Calculated properties

crystal & space group & case & method & result \\
\hline
O₆Pb₂SnTi & I4mm, tetragonal & - & TPSS & calculated band gap 2.5 eV \\
Ba₃FeO₉Sn₂ & P3̄m1, trigonal & neutral interstitial oxygen, supercell size: 30 atoms & vdW-DF-cx & DOS near EF (about ±0.4 eV) 0.099 states/eV per atom; spin polarisation in the vicinity of the Fermi level 2.55 %; total spin moment per cell 7.998 μ_B; largest single-site spin moment (m_max) 3.156 μ_B \\
BiMg₂O₆P & Cmcm, orthorhombic & arsenic substitutional on phosphorus, substituted fraction x = 1/4 & HSE06 hybrid DFT & a 7.839 Å; unit-cell parameter b 12.07 Å; cell parameter along the c axis 5.308 Å; mean dopant–neighbour distance over the 4 closest atoms 1.672 Å; change in cell volume per atom 1.548 % \\
Co₈Ge₃Mn₄Si & Pm3̄m, cubic & - & DFT (PBEsol) & formation enthalpy -0.3 eV/atom \\
Ca2SnO4 & Pbam & Te substituting for Sn, 1 in 8 & HSE06 hybrid DFT & ΔE_sub 3.3 eV \\
Ruddlesden–Popper O₇Sr₃Ti₂ & - & sodium substitutional on strontium (12-fold site), substituted fraction x = 1/6 & r2SCAN meta-GGA & total spin moment per cell 0.999 μ_B; largest single-site spin moment (m_max) 0.176 μ_B \\
LaYSeS & R3m & Sc substituting for Y, 1 in 7 & DFT (PBEsol) & DOS near EF (about ±0.4 eV) 0.466 states/eV per atom \\
AgAl₄Ti₃ & P2/m, monoclinic & tungsten substitutional on titanium (next to 8 Al and 4 Ti), 16.7% W doping & DFT-LDA & DOS near EF (about ±0.4 eV) 0.655 states/eV per atom \\